DFT results

Within r²SCAN+rVV10, Ge(110), with one H on each top Ge atom, after adsorbing 4.4 HCl per nm² (1.36 nm² cell) (remark: a rebuilt layer, which a real surface needn't reach) is found to have an average Bader charge, before surface modification, on surface Ge atoms that receive 1 added H of 0.00 e, a mean Bader charge of surface Ge bonded to 1 added H, after modification of 0.31 e, an average backbond length to Ge before the modification for surface Ge bound to 1 of the added H (intact backbonds only) of 2.447 angstrom and a mean Ge–Ge back-bond length after modification, intact back bonds of surface Ge bonded to 1 added H of 2.426 angstrom.
Within r²SCAN+rVV10, initially bare tetragonal SrTiO3(001), TiO2-ended, after replacing 0.8 O per nm² by 2 Cl each (1.21 nm² cell) is found to have an average Bader charge, before surface modification, on surface Ti atoms that receive 1 added Cl of 2.29 e, a mean Bader charge of surface Ti bonded to 1 added Cl, after modification of 2.26 e, an average initial length of the Ti–O back bonds left unbroken by the modification, for surface Ti atoms that bond to 1 added Cl of 1.926 angstrom and an avg. Ti-O back bond length, modified surface, intact bonds, surface Ti with 1 added Cl of 1.930 angstrom.